Formula & Symmetry & Case & Method & Remark & Result \\
\hline
ordered Cd0.125Zn0.875O & Pmm2 & neutral O-site vacancy (VO) (site 2 of 5), 32 atoms per supercell, pure elements as reference & LDA & doubtful: it includes the strain energy of another functional's geometry & defect formation energy 4.4 eV \\
InTaO4 (indium tantalate) & I4_1md & neutral Ta-on-In antisite (TaIn), cell size N_atoms = 24 & r2SCAN & - & mean outward relaxation of the nearest neighbours around the defect -0.136 Å; maximum displacement of a host atom from its unrelaxed position 0.199 Å \\
WMoS2Te2 & P2_1/m & substitutional I impurity at the S site (IS) (next to 3 W), 1/8 substitution & optPBE-vdW & - & ΔE_sub 0.8 eV \\
CaGa2SiN4(100) slab & I-42m & film 7.4 angstroms in thickness & HSE06 & - & calculated lowest direct bandgap 1.134 eV \\
NbWAlC & P-3m1 & substitutional Hg impurity at the Al site (HgAl), 1/8 substitution & optB86b-vdW & - & mean density of states in a window of roughly ±0.4 eV centred on EF 0.427 states/eV per atom \\
Sc2Te3 (scandium(III) telluride) & Fddd & - & HSE06 & - & heat of formation -1.5 eV per atom \\
HfMoN & P4/nmm & - & HSE06 & - & mean density of states in a window of roughly ±0.4 eV centred on EF 0.294 states/eV per atom \\
Sc2HfS4 & Cmmm & neutral S-site vacancy (VS) (4-fold site), 28 atoms per supercell, pure elements as reference & vdW-DF-C09 & doubtful: it includes the strain energy of another functional's geometry & defect formation energy 4.8 eV \\
MnPd14Ga & P4/mmm & substitutional Cd impurity at the Pd site (CdPd) (site 2 of 5), 1/28 substitution & HISS & doubtful & net spin magnetic moment per cell 15.8 μB \\
ZrPtSi2 & Cmcm & - & MACE-MPA-0 (machine-learned potential) & - & mean atomic volume 17 A^3/atom \\
HfS3 (hafnium trisulfide) & P2_1/m & substitutional Au impurity at the S site (AuS) (site 1 of 3), 1/24 substitution & r2SCAN+D3(BJ) & - & calculated E_LUMO − E_HOMO 0.000 eV \\
AlSiCN & P3m1 & - & r2SCAN & - & unit cell dimension a 3.091 Å; lattice parameter c 5.022 Å \\
La3MoO6 & R-3 & - & HSE06 & not the ground state & unit cell dimension a 10.06 Å; lattice parameter c 11.13 Å \\
SmOF & Pnma & (001) surface, 3.4 Å film & PBEsol & - & magnetic moment per atom 1.7 μB/atom \\
Mn2Fe4Co(11-20) slab & R3m & film 4.9 angstroms in thickness & PBEsol & doubtful & work function φ 4.2 eV \\
Ta4ZnGaC2(11-20) slab & P-6m2 & film 7.7 angstroms in thickness & optB88-vdW & - & mean density of states in a window of roughly ±0.2 eV centred on EF 0.539 states/eV per atom \\